DFT results

formula & space group & system & functional & remark & result \\
\hline
Ba$_{2}$NiPt & R3m, no. 160 & - & r²SCAN & - & magnetic moment 0.04 μB/atom \\
Ta4FePt & P4/mcc & (101) surface, 3.9 Å film & GGA-PBEsol & - & calculated bandgap energy 0.00 eV \\
Ir$_{3}$Ru & Pm$\bar{3}$m, no. 221 & - & HSE & - & electronic DOS in a window of about ±0.4 eV centered on the Fermi energy 0.650 states/eV per atom \\
CoTi$_{4}$ & I4/m, no. 87 & Ir dopant on a Co site (IrCo), site fraction 1/5 & r²SCAN & - & unit cell dimension a 7.101 Å; c-axis lattice parameter 3.065 Å; average of the 8 shortest interatomic distances from the doping site 2.642 Å; relative change in mean atomic volume 1.043 % \\
Al$_{4}$Ca$_{2}$PdPt$_{3}$ & P$\bar{4}$m2, no. 115 & neutral Pd vacancy (VPd), vs. pure elements, 40 atoms/cell & GGA-PBEsol & - & E$_{form}$ 1.20 eV \\
AlB2-type BaGa$_{2}$ & P6/mmm, no. 191 & (11$\bar{2}$0) surface plane, film thickness 4.4 Å & GGA-PBEsol & doubtful & electronic DOS in a window of about ±0.2 eV centered on the Fermi energy 0.556 states/eV per atom \\
hexagonal lithium cadmium borate & - & In dopant on a Cd site (InCd), site fraction 1/6 & GGA-PBEsol & doubtful & net spin magnetic moment per cell 0.176 μ_B; maximum local spin moment 0.020 μ_B \\
Ti2W & P21/m & (010) surface, 4.5 Å film & N12 & - & calculated bandgap energy 0.00 eV \\
AlCaGaS$_{4}$ & Cmcm, no. 63 & neutral S vacancy (VS) (4-fold site), vs. pure elements, 56 atoms/cell & GGA-PBEsol & - & E$_{form}$ 3.26 eV \\
TaNi3 & P63/mmc & V substituting for Ta, 1 in 6 & optB88-vdW & - & electronic DOS in a window of about ±0.4 eV centered on the Fermi energy 0.609 states/eV per atom \\
AlS$_{8}$Ta$_{4}$ & F$\bar{4}$3m, no. 216 & - & SevenNet-l3i5 (machine-learned potential) & - & formation energy per atom -1.07 eV per atom \\
CuNi$_{2}$Sb & Fm$\bar{3}$m, no. 225 & (110) surface plane, film thickness 4.2 Å & HSE12s+SOC & - & electronic DOS in a window of about ±0.2 eV centered on the Fermi energy 0.531 states/eV per atom \\